Calculated properties

According to r²SCAN molecular dynamics, the recoil ejection of OH from the surface of hydroxylated monoclinic HfO2(-111) with 2.3 singly coordinated and 2.3 bridging OH groups per nm² (single trajectory, recoil energy 8.009 eV, whole OH group kicked along the outward surface normal, 2 O–Hf bonds to the surface, group's O atom 1.22 Å below the topmost atom, 1.31 nm² cell, 0 K) has a backward pull on the OH unit 5.77 fs into the trajectory of 3.59 eV/Å, a backward pull on the OH unit 12.19 fs into the trajectory of 3.45 eV/Å, a backward pull on the OH unit 19.66 fs into the trajectory of 2.54 eV/Å, a backward pull on the OH unit 28.43 fs into the trajectory of 1.73 eV/Å, a backward pull on the OH unit 38.65 fs into the trajectory of 1.07 eV/Å and a backward pull on the OH unit 50.05 fs into the trajectory of 0.67 eV/Å.